Computed values

## OH-terminated amorphous SiO2 (4.1 OH nm⁻²), reaction O-H* + HfCl4 → O-HfCl3* + HCl at a full inhibitor layer of (tert-butyl)(dimethylamino)dimethylsilane (bound by SiMe2(tBu)(NMe2) + H* → SiC6H15* + C2H7N; 2.1 per nm²), 1.45 nm² cell, gas at 10 Pa
transition-state theory on r²SCAN+rVV10 results
remark: not checked against measurements; one patch of a glass that a learned potential made; the slab has a lower form; with estimated vibrations
log10 of the site-normalised net rate (s⁻¹) at 150 °C, parallel reactions not considered: -0.9
log10 of the site-normalised net rate (s⁻¹) at 250 °C, parallel reactions not considered: -0.9
log10 of the site-normalised net rate (s⁻¹) at 350 °C, parallel reactions not considered: -0.8

## OH-terminated amorphous HfO2 (6.7 OH nm⁻²), reaction O-[C3H9Si]* + LaCp3 → O-La(C5H5)2* + [C3H9Si]C5H5 (LaCp3 = tris(cyclopentadienyl)lanthanum) at a full inhibitor layer of (dimethylamino)trimethylsilane (bound by SiMe3(NMe2) + H* → SiC3H9* + C2H7N; 2.5 per nm²), 1.19 nm² cell, gas at 10 Pa
transition-state theory on ωB97M-V//r²SCAN+rVV10 results
remark: not checked against measurements; one patch of a glass that a learned potential made; with estimated vibrations
log10 of the site-normalised net rate (s⁻¹) at 150 °C, parallel reactions not considered: -25.5
log10 of the site-normalised net rate (s⁻¹) at 250 °C, parallel reactions not considered: -20.3
log10 of the site-normalised net rate (s⁻¹) at 350 °C, parallel reactions not considered: -17.4

## clean (100) surface of TiN, reaction C4H7O2* → C3H7* + CO2 at a full inhibitor layer of butanoic acid (bound by nPrCOOH → C4H7O2* + ½ H2; 5.6 per nm²), 1.78 nm² cell
transition-state theory on optB88-vdW//r²SCAN+rVV10 results
remark: r2SCAN+rVV10 missed its lab check on layers' densities and losses; a higher saddle may lie on the way; faster ways of decomposing weren't searched; the loss may only thin the layer; with estimated vibrations
log10 of the site-normalised net rate (s⁻¹) at 150 °C, parallel reactions not considered: -22.5
log10 of the site-normalised net rate (s⁻¹) at 250 °C, parallel reactions not considered: -15.6
log10 of the site-normalised net rate (s⁻¹) at 350 °C, parallel reactions not considered: -11.0
log10 of the site-normalised net rate (s⁻¹) at 450 °C, parallel reactions not considered: -7.6

## clean tungsten (110) surface, reaction HfCp(OMe)3 → C8H13HfO3* + H* (by C-H scission; HfCp(OMe)3 = (cyclopentadienyl)trimethoxohafnium) at a full inhibitor layer of butanethiol (bound by BuSH → C4H9S* + ½ H2; 6.1 per nm²), 1.48 nm² cell, gas at 10 Pa
transition-state theory on r²SCAN+rVV10 results
remark: not checked against measurements; from a constrained structure, not a true saddle; the final products' energy is unknown; the inhibitors move aside, over an unknown barrier; with estimated vibrations
log10 of the site-normalised net rate (s⁻¹) at 150 °C, parallel reactions not considered: -67.5
log10 of the site-normalised net rate (s⁻¹) at 250 °C, parallel reactions not considered: -56.0
log10 of the site-normalised net rate (s⁻¹) at 350 °C, parallel reactions not considered: -48.2

## amorphous Al2O3 with 7.2 OH per nm², reaction C6H15Si* + H2 → C6H16Si + H* at a full inhibitor layer of butyl(dimethylamino)dimethylsilane (bound by SiMe2(nBu)(NMe2) + H* → SiC6H15* + C2H7N; 2.7 per nm²), 1.11 nm² cell, gas at 10 Pa
transition-state theory on rev-vdW-DF2//r²SCAN+rVV10 results
remark: r2SCAN+rVV10 missed its lab check on layers' densities and losses; one patch of a glass that a learned potential made; the slab has a lower form; with estimated vibrations
log10 of the site-normalised net rate (s⁻¹) at 150 °C, parallel reactions not considered: -24.5
log10 of the site-normalised net rate (s⁻¹) at 250 °C, parallel reactions not considered: -19.4
log10 of the site-normalised net rate (s⁻¹) at 350 °C, parallel reactions not considered: -15.9
log10 of the site-normalised net rate (s⁻¹) at 450 °C, parallel reactions not considered: -13.4

## bare Mo(110), reaction MoCl5 → MoCl4* + Cl* at a full inhibitor layer of (dimethylamino)dimethyl(3,3,3-trifluoropropyl)silane (bound by SiMe2(C2H4CF3)(NMe2) → SiC7H15NF3* + ½ H2; 2.0 per nm²), 1.54 nm² cell, gas at 10 Pa
transition-state theory on rev-vdW-DF2//r²SCAN+rVV10 results
remark: not checked against measurements; from a constrained structure, not a true saddle; other bonds change too; the adsorbed precursor is ionized, so this holds only at about one per cell; the top may be a constrained point on the way into the layer; with estimated vibrations
log10 of the site-normalised net rate (s⁻¹) at 250 °C, parallel reactions not considered: 2.4
log10 of the site-normalised net rate (s⁻¹) at 400 °C, parallel reactions not considered: 3.2
log10 of the site-normalised net rate (s⁻¹) at 550 °C, parallel reactions not considered: 2.6

## clean copper (111) surface, reaction Si(NCO)4 → Si(NCO)3* + NCO* at a full inhibitor layer of butanethiol (bound by BuSH → C4H9S* + ½ H2; 6.1 per nm²), less one molecule per cell,, 1.48 nm² cell, gas at 10 Pa
transition-state theory on r²SCAN+rVV10 results
remark: not checked against measurements; a higher saddle may lie on the way; from a constrained structure, not a true saddle; the product can fall back, so it assumes a further step that takes 1 s; with estimated vibrations
log10 of the site-normalised net rate (s⁻¹) at 150 °C, parallel reactions not considered: -25.1
log10 of the site-normalised net rate (s⁻¹) at 250 °C, parallel reactions not considered: -22.9
log10 of the site-normalised net rate (s⁻¹) at 350 °C, parallel reactions not considered: -21.5

## clean ruthenium (0001) surface, reaction Co(CO)3(NO) → Co(CO)2(NO)* + CO* at a full inhibitor layer of (dimethylamino)trimethylsilane (bound by SiMe3(NMe2) → SiC5H14N* + ½ H2; 1.9 per nm²), 1.57 nm² cell, gas at 10 Pa
transition-state theory on rev-vdW-DF2//r²SCAN+rVV10 results
remark: not checked against measurements; from a constrained structure, not a true saddle; the inhibitors move aside, over an unknown barrier; the top may be a constrained point on the way into the layer; with estimated vibrations
log10 of the site-normalised net rate (s⁻¹) at 150 °C, parallel reactions not considered: -5.9
log10 of the site-normalised net rate (s⁻¹) at 250 °C, parallel reactions not considered: -5.2
log10 of the site-normalised net rate (s⁻¹) at 350 °C, parallel reactions not considered: -4.7

## amorphous MoO3 with 4.1 OH per nm² (a model of molybdenum's native oxide), reaction O-H* + HfCl4 → O-HfCl3* + HCl at a full inhibitor layer of pyridine (bound by pyridine → C5H4N* + H*; 2.0 per nm²), 1.46 nm² cell, gas at 10 Pa
transition-state theory on rev-vdW-DF2//r²SCAN+rVV10 results
remark: not checked against measurements; a structure isn't fully relaxed; from a constrained structure, not a true saddle; its electronic state is in doubt; one patch of a glass that a learned potential made; with estimated vibrations
log10 of the site-normalised net rate (s⁻¹) at 150 °C, parallel reactions not considered: 3.8
log10 of the site-normalised net rate (s⁻¹) at 350 °C, parallel reactions not considered: 4.1